DFT results

With DFT-PBEsol, we obtain for AlCHfNb (P6<sub>3</sub>mc, hexagonal) a mean density of states in a window of roughly ±0.2 eV centred on E<sub>F</sub> of 0.295 states/eV per atom, a Hill-averaged shear modulus G<sub>H</sub> of 116.2 GPa, an E<sub>Hill</sub> of 282.6 GPa, an elastic constant C<sub>11</sub> of 322.3 GPa, an elastic constant C<sub>12</sub> of 87.90 GPa and an elastic constant C<sub>13</sub> of 101.0 GPa.
Calculations on B11 AgTi (under uniaxial strain of +2.4% in the [110] direction) with SCAN yield a mean density of states in a window of roughly ±0.2 eV centred on E<sub>F</sub> of 0.373 states/eV per atom, a mean Fermi velocity ⟨v<sub>F</sub>⟩ of 4.466 10⁵ m/s, a strain energy per atom of 2.830 meV/atom and an axial stress under uniaxial loading (tensile positive) of 2.145 GPa.